## Ga$_2$AlAs$_3$ (P3m1)
PBEsol results
lowest optical phonon at the zone centre (negative if imaginary): 53.90 cm⁻¹

## FeCoNi$_2$ (F-43m)
optB88-vdW results
remark: doubtful: it includes the strain energy of another functional's geometry
formation energy: 0.04 eV/atom

## Ta$_2$Nb$_3$C$_5$ (R-3m), +1% biaxial strain in the (0001) plane, other dimensions held
LDA results
calculated band gap: 0.00 eV

## AgCuIn2Se2S2 (P-4), -0.8% biaxial strain in the (100) plane
r2SCAN results
calculated band gap: 0.19 eV

## Hf2NbMoN4 (P-6m2), +1% biaxial strain in the (0001) plane
LDA results
density of states within about 0.2 eV of the Fermi level: 0.448 states/eV per atom

## Mn2SeTe (P-6m2), +1.6% biaxial strain in the (0001) plane, other dimensions held
rev-vdW-DF2 results
magnetic moment: 0.00 μB/atom

## HfSi$_3$O$_8$ (C2/m), on the lattice of GeSi3O8
PBEsol results
mean distance to the nearest neighbour: 1.763 Å
mean distance from the Hf site to its 6 nearest neighbours: 1.978 Å

## TaAlN$_2$ (P-3m1)
MACE-MPA-0 (machine-learned potential) results
volume: 9.8 Å³/atom

## 2H-SnS2 (P-3m1), -0.5% biaxial strain in the (0001) plane
GW (G0W0@PBE) results
calculated band gap: 2.12 eV
experimental value: unstrained SnS2 (P-3m1): band gap = 2.28 eV (single crystal, 300 K, indirect, XPS and IPES)

## Li4NCl (R-3m), -3% biaxial strain in the (0001) plane, other dimensions held
PBEsol results
mean distance to the nearest neighbour: 2.038 Å
shortest distance from Cl to its first shell of neighbours: 2.443 Å
longest distance from Cl to its first shell of neighbours: 2.443 Å

## BeAl (P-6m2), at 4 GPa
r2SCAN results
volume: 12.2 Å³/atom

## Ga$_5$NP$_3$As (Imm2)
PBEsol results
formation energy: -0.29 eV/atom

## CdZn2Se3 (Cm), Imm2 order
PBE results
volume: 25.5 Å³/atom

## HfZrSe$_2$Te$_2$, sheet
MACE-MPA-0 (machine-learned potential) results
formation energy: -1.13 eV/atom

## PtNiSi2 (Pmn21), -1.5% uniaxial strain along [010]
PBE results
longest distance from Ni to its first shell of neighbours: 2.852 Å
mean transverse strain: 0.516 %

## GeSiO$_4$ (C2), +1.5% biaxial strain in the (001) plane
PBEsol results
remark: doubtful
hole mass (harmonic mean over directions): 3.151 m_e

## HfZrN2 (P4/mmm)
PBE results
elastic constant C13: 114.1 GPa
elastic constant C33: 566.1 GPa
elastic constant C44: 117.0 GPa
Poisson's ratio (Hill average): 0.255
longitudinal speed of sound in a polycrystal: 6.683 km/s
transverse speed of sound in a polycrystal: 3.834 km/s

## Ge3Si3N8 (Pm), +1.6% biaxial strain in the (001) plane, other dimensions held
r2SCAN results
mean distance to the nearest neighbour: 1.782 Å
shortest distance from Ge to its first shell of neighbours: 1.818 Å
longest distance from Ge to its first shell of neighbours: 1.864 Å

## FeVO$_3$ (R3c), -1.5% biaxial strain in the (0001) plane
PBEsol results
remark: doubtful
density of states within about 0.2 eV of the Fermi level: 0.554 states/eV per atom
spin polarisation near the Fermi level: -89.05 %
largest spin moment on one atom: 3.550 μB
energy relative to the unstrained cell: 4.080 meV/atom
mean in-plane stress, positive in tension: -4.273 GPa

## Mg$_3$Cd$_2$Zn$_3$O$_8$ (P3m1)
MACE-MPA-0 (machine-learned potential) results
lowest optical phonon at the zone centre (negative if imaginary): 30.94 cm⁻¹

## Y$_2$ScInN$_4$ (Cmme)
r2SCAN results
density: 6.087 g/cm³
mean distance to the nearest neighbour: 2.343 Å
lattice constant a: 6.720 Å
lattice constant b: 9.491 Å
lattice constant c: 6.734 Å

## CdZn$_3$O$_4$ (Amm2), +4.5% biaxial strain in the (001) plane
SevenNet-l3i5+D3(BJ) (machine-learned potential) results
volume: 13.3 Å³/atom

## InBN2 (P3m1)
PBE results
electron effective mass: 0.16 m_e

## phenacite-type Ge$_3$N$_4$, -1.2% biaxial strain in the (0001) plane
r2SCAN results
hole mass (harmonic mean over directions): 1.855 m_e